1. amorphous InGaZnO4 cooled from the melt at 3 K/ps, O atom (bonded to 3 In and 1 Ga; 3.63 Å from the defect) at interstitial H (charge -1; as H on metal; nearest metals Zn at 1.6 Å, Ga at 1.7 Å, Zn at 3.0 Å, Ga at 3.2 Å and In at 3.3 Å): HSE06 on r²SCAN geometries (remark: such values missed their lab check; a learned potential made the glass; usually not the lowest form at this charge) ¹⁷O quadrupole coupling constant (C_Q) 3.76 MHz
2. WCl5 on an isolated monolayer of WS2, undissociated, 0.72 molecules/nm²: rev-vdW-DF2//r²SCAN+rVV10 (remark: not checked against measurements) E_ads (negative for stable adsorption) -0.45 eV
3. amorphous 1:4:1 indium-gallium-zinc oxide, O atom (neighbours Ga at 1.84 Å (which has 4 O), Ga at 1.85 Å (4 O), Ga at 1.87 Å (4 O)), quenched structure 3, no defects, broadening of 1 eV, energy axis shifted so the ZnO peak matches experiment: r²SCAN with half a core hole (remark: such values missed their lab check; a learned potential made the glass) onset energy of the oxygen K-edge NEXAFS spectrum at the 0.25 Mb level 533.75 eV, centroid energy of the O K-edge absorption spectrum between 528 and 548 eV 539.67 eV, energy position of peak 1 of 3 in the O K-edge X-ray absorption near-edge structure 536.7 eV, O K-edge NEXAFS peak energy (2nd peak out of 3) 538.9 eV, oxygen K-edge NEXAFS peak position (3rd peak out of 3) 547.1 eV
4. amorphous 3:1:2 indium-gallium-zinc oxide, O atom (of a hydroxyl; neighbours Zn at 1.92 Å (which has 4 O), Zn at 2.03 Å (5 O), Zn at 2.15 Å (4 O); H at 0.973 Å; 0.97 Å from the defect) at interstitial H (charge +1; as a hydroxyl; nearest metals Zn at 2.4 Å, Zn at 2.5 Å, Zn at 2.7 Å, Zn at 2.8 Å and Ga at 3.1 Å): LAK with a full core hole on r²SCAN geometries (remark: such values missed their lab check; a learned potential made the glass) O K-edge absorption onset shift relative to the same atom without the defect 3.10 eV, shift in the center of gravity of the O K-edge absorption relative to the same atom without the defect 1.09 eV
5. hydroxylated alpha-Al2O3 (0001) carrying 15.3 × 10¹⁴ bridging OH/cm², band of the antisymmetric Ru-C stretch of C bonded to O and Ru (mixed with the skeletal bend at C bonded to three C and Ru; the higher in wavenumber of 2 such; one mode per cell) at the reacting site after the step Ru(dmbd)(CO)3 → Ru(dmbd)(CO)2* + CO (dmbd = 2,3-dimethylbutadiene), A_cell = 1.4 nm²: DFT-PBEsol (remark: the product may have lower forms) mean bond distance of the stretching bonds 1.869 angstrom
6. amorphous gallium zinc oxide with an atomic Ga:Zn ratio of 1:1, O atom (bonded to 1 Ga and 3 Zn; 3.57 Å from the defect) at an O vacancy holding one H (charge -1; as H on metal; the missing O was bonded to 1 Ga and 3 Zn; nearest metals Zn at 1.7 Å, Zn at 1.9 Å, Ga at 2.2 Å, Zn at 2.6 Å and Ga at 3.2 Å): DFT-r2SCAN (remark: such values missed their lab check; a learned potential made the glass; metals trap two of the electrons) ¹⁷O quadrupole coupling constant (C_Q) 4.25 MHz, electric-field-gradient (EFG) asymmetry η 0.47
7. H/Si(001)-(2×1), band of the Si-H stretch of SiH bonded to two Si and Sn (one mode per cell) at the reacting site before the step H* + H* → H2(g) (at neighbouring atoms of two dimers in one row (Si-H and Sn-H)), A_cell = 2.4 nm²: r²SCAN+rVV10 harmonic wavenumber 2159 1/cm, anharmonic wavenumber estimated from a Morse potential 2078 1/cm, ω_harm (D in place of H) 1553 1/cm
8. adsorbate-free Ir (111) facet, Co atom (in C11H10Co2O5; bonded to 5 C and Co) of the adsorbed product of the step CCTBA → CO* + C11H10Co2O5* (CCTBA dissociates at its Co-C bond), coverage 0.98 × 10¹⁴ cm⁻²: r²SCAN ΔSCF on r²SCAN+rVV10 geometries (remark: not checked against measurements; the product may have lower forms; a charge-transfer final state, so the main line may lie higher; less sure for a transition metal in a compound) core-level Co 2p3/2 binding-energy shift (relative to Co bonded to 5 C and Co in gaseous CCTBA, after adding the adsorbate-free surface's work function) -1.66 eV, final-state (screening) part of the Co 2p3/2 shift (relative to Co bonded to 5 C and Co in gaseous CCTBA, after adding the adsorbate-free surface's work function) -2.19 eV
9. the reaction CH3CH(CH3)OH* → CH3CH(CH3)O* + H* on Ru(0001) precovered with 1.9 chd per nm², 1.59 nm² cell, chd: 1,3-cyclohexadiene: RPBE//rev-vdW-DF2 (remark: the clean surface's cell may differ in width) coverage-induced shift of the transition-state energy from its clean-surface value, both relative to the gas phase 0.13 eV
10. HfN (Fm-3m), vacancy-mediated Sc diffusion, on the Hf sublattice, in a pair with one Hf vacancy: DFT-r2SCAN QB(Sc, TS) from Bader charge analysis 1.60 e, m_Sc at the TS 0 μ_B, relaxation volume at the saddle point 3.9 Å3, minimum Sc-N distance at the transition state 2.15 angstrom, minimum Sc-Hf distance at the transition state 2.64 angstrom
11. amorphous 2:3:1 indium-gallium-zinc oxide, Ga atom (bonded to 4 O; 3.94 Å from the defect) at an O vacancy with one H 2.5 Å away (charge -1; as H on metal; the missing O was bonded to 2 Ga and 1 Zn; the metals nearest to the vacant site are Ga at 1.4 Å, Zn at 1.6 Å, Ga at 2.9 Å, Ga at 3.4 Å and Zn at 3.4 Å): DFT-r2SCAN (remark: not checked against measurements; a learned potential made the glass; metals trap two of the electrons, and in HSE06 such forms are almost never as stable as charge +1; without the cell's charged background, about 0.2 eV higher per unit of positive charge; with the core hole its sign may differ) initial-state gallium 1s core-electron binding energy minus its mean value in the film without defects -0.17 eV, defect-induced initial-state shift in the Ga 1s binding energy of the same atom -0.28 eV
12. Mg ad-cluster of 5 atoms on Pt(111), without surface reaction: DFT-PBEsol (remark: the same calculation in r2SCAN+rVV10 missed its lab check) heaped or upright form energy, taken relative to the flat-lying form 1.55 eV
13. CdTe, Mo at the Cd position (MoCd): DFT-HSE06 minimum Mo–Te interatomic distance in charge state +2 2.63 angstrom, off-centre displacement of the Mo atom at charge +2 0.07 angstrom, minimum Mo–Te interatomic distance in charge state +1 2.70 angstrom, off-centre displacement of the Mo atom at charge +1 0.10 angstrom, minimum Mo–Te interatomic distance in charge state 0 2.74 angstrom, off-centre displacement of the Mo atom at charge 0 0.02 angstrom
14. thermal ALD of IrAl on Al/Ir-terminated IrAl(110) from Ir(EtCp)(cod), then Al(CH3)2Cl, then H2, doses: 10 Pa for 2 s then 100 Pa for 10 s then 100 Pa for 10 s, with 5 s purges, cod: 1,5-cyclooctadiene: a mean-field microkinetic model on optB88-vdW//rev-vdW-DF2 (worse than guessing on published processes) (remark: this model missed its lab check; the model has no sink for the precursor's carbon, so any that stays limits growth; saturation is unsure, as dense layers rebuild the surface; no growth of IrAl, with solid C favoured; that may be false, as this functional puts deposition too far uphill; not yet steady) net Al GPC at 400 °C 0.077 atoms/nm²
15. amorphous HfO2 on amorphous Al2O3, O atom (bonded to 3 Al at 1.80 to 1.82 Å; 2.4 Å from the defect's centre; 3.9 Å into the amorphous Al2O3 from the other interface) at an O vacancy (charge 0; 5.1 Å into the amorphous Al2O3 from the interface) in a stack: HSE06 ΔSCF (remark: atoms' shifts narrowly missed their lab check; one small model of the interface) O 1s XPS peak shift toward higher binding energy from the average position inside the amorphous Al2O3 before the defect is introduced 0.02 eV
16. reactant complex of the gas-phase ligand exchange NiCl2 + SiH3N(CH3)2 → Ni(N(CH3)2)Cl + SiH3Cl, triplet spin state: ωB97X-D3(BJ) interatomic distance R(Ni-Cl) for the bond cleaved during the reaction 2.14 angstrom, Mayer bond order of the reaction's scissile Ni–Cl bond 0.96, interatomic distance R(Si-N) for the bond cleaved during the reaction 1.79 angstrom, Mayer bond order of the reaction's scissile Si–N bond 0.88, distance between the Ni and N atoms that become bonded in the reaction 2.04 angstrom, Mayer bond order for the nickel–nitrogen bond established in the course of the reaction 0.47